DFT results

CsRbTeSe₄ [#8] was studied in MS2 (remark: doubtful: it includes the strain energy of another functional's geometry), where its energy of mixing from Rb2TeSe4 and Cs2TeSe4 in the C2/m structure equals 5.376 meV/atom.